Computed values

Task: estimate the r2SCAN result for interstitial H near the interface of Al2O3 on As-terminated GaAs(001) (2.4 Å into the GaAs from interface 2, the lower As-terminated (001) face of GaAs against Al2O3, bonded to 1 As at charge +1, bonded to 1 Ga at charge -1) (remark: one site in one model; one charge is only metastable; its depth differs with its charge; the same calculation in HSE06 missed its lab check).
Answer: E(+1/0) − EV, with EV of GaAs 1.82 eV and E(0/-1) − EV, with EV of GaAs -0.14 eV

Q: What does r2SCAN give for an H interstitial defect near the HfO2–GaAs(110) interface (5.4 Å into the amorphous HfO2 from interface 1, the upper (110) face of GaAs against HfO2, bonded to 1 O at charge +1, bonded to 2 Hf at charge -1) (remark: one site in one model; one charge is only metastable; the H stays a proton, with its electrons on the stack's own atoms; the same calculation in HSE06 missed its lab check)?
A: The E(+1/0) − EV, with EV of GaAs is 1.36 eV and the E(0/-1) − EV, with EV of GaAs is -1.61 eV.

Q: What does r2SCAN give for an As vacancy near the interface of pseudomorphic Al0.25Ga0.75As on GaAs(001) (7.8 Å into the Al0.25Ga0.75As from interface 2, at a site bonded to 1 Al + 3 Ga) (remark: one site in one model; not converged with the cell's size; the same calculation in HSE06 missed its lab check)?
A: The E(-1/-3) − EV, with EV of GaAs is 0.84 eV.